Calculated properties

r²SCAN run on MgAl2Se4 [I-42m], -1.5% biaxial strain in the (001) plane finished: static dielectric constant ε0 = 7.4
PBEsol run on TlInCd2F4Cl2 [I4mm], P = 2 GPa finished: static dielectric constant ε0 = 20.6
PBEsol run on Ca3SnGe2Te6 [P1] (remark: doubtful) finished: static dielectric constant ε0 = 49.4
PBEsol run on Ba4Tl3InBiAs3 [Cm] (remark: doubtful) finished: static dielectric constant ε0 = 19.1
r²SCAN run on PtSiS [Pca21], at 15 GPa finished: static dielectric constant ε0 = 16.4
r²SCAN run on aluminum tantalate [C2/c] (remark: doubtful) finished: static dielectric constant ε0 = 20.6
PBEsol run on elpasolite Cs2NaLuF6 finished: static dielectric constant ε0 = 8.9
PBEsol run on SnSi6C7 [R3m] finished: static dielectric constant ε0 = 11.1
PBEsol run on Bi2SO6 [C2/c] finished: static dielectric constant ε0 = 38.0
r²SCAN run on InSeF [P63mc] (remark: doubtful) finished: static dielectric constant ε0 = 21.9
PBEsol run on calcium zinc telluride (Ca2ZnTe3) [P-3m1] (remark: doubtful: two programs disagree under PBEsol) finished: static dielectric constant ε0 = 29.2
r²SCAN run on ordered Rb0.2K0.8F [C2/m] finished: static dielectric constant ε0 = 5.7